When P(S) (3-fold site) in a sheet of Pd3V2S8 (P doping level: 12.5%) is calculated with DFT-PBEsol (remark: doubtful: the cells may differ in a second way, such as a distortion that only some of them made, so their differences needn't come from the stated change), the mean distance from the doped site to its 3 nearest neighbours is 2.309 Å.

When As2Se5 [Fdd2] is calculated with evGW0@PBEsol, the calculated widest gap near the Fermi level is 3.006 eV and the calculated gap between filled and empty levels is 3.006 eV.

When neutral V(I) (6-fold site) in Ba4BiI5 [Immm] (30 atoms/cell) is calculated with DFT-PBEsol, the net spin moment of the cell is 0.972 μB and the largest spin moment on one atom is 0.068 μB.

We ran DFT-r2SCAN on Cu4In4Te3SeS4 [P1] and found that its bulk modulus is 59 GPa.

We ran optB88-vdW on I(Se) (6-fold site) in Bi3Se4 [R-3m] (on 1 of 16 sublattice sites) and found that its density of states within about 0.4 eV of the Fermi level is 0.424 states/eV per atom.

We ran DFT-HSE06 on the Co3PdNi6 (010) surface [P21/m] (3.5 Å slab) (remark: doubtful: it includes the strain energy of another functional's geometry) and found that its surface energy is 1.6 J/m².

We ran vdW-DF2 on Ag2Au6Sn [Imm2] and found that its formation energy is 0.0 eV per atom.

When Ni5Al [Cmmm] is calculated with DFT-PBEsol, the lattice constant a is 3.523 Å, the lattice constant b is 10.46 Å and the lattice constant c is 3.485 Å.